{"compound": "C at the Σ13 (314̄0) symmetric tilt grain boundary about [0001] in hcp Ru", "system": "one solute atom per 0.83 nm²", "method": "DFT (r2SCAN)", "remark": "not checked against measurements; the host has moments that may be an artifact", "free-surface segregation energy from an interstitial site in bulk Ru (negative if bound) (solute left where the cleavage finds it) [eV]": -1.24}
{"compound": "H segregant at the N-terminated Ru(0001)/TiN(111) coincidence interface", "system": "one solute atom per 1.01 nm², matched at 16:13 surface cells, rotated by 13.9°, TiN strained by 0.3% and 0.3%", "method": "DFT (r2SCAN)", "remark": "not checked against measurements; an idealized interface, with no sites tried inside the TiN", "free-surface segregation energy from an interstitial site in bulk Ru (negative if bound) (solute on the TiN fracture surface) [eV]": -1.56}
{"compound": "N at the coincidence interface of Ru(0001) with N-terminated WC-type TaN(0001)", "system": "one solute atom per 1.01 nm², matched at 16:13 surface cells, rotated by 13.9°, TaN strained by 2.2% and 2.2%", "method": "DFT (r2SCAN)", "remark": "not checked against measurements; an idealized interface, with no sites tried inside the TaN; the fracture surfaces are metastable", "free-surface segregation energy from an interstitial site in bulk Ru (negative if bound) (solute on the Ru fracture surface) [eV]": -3.09}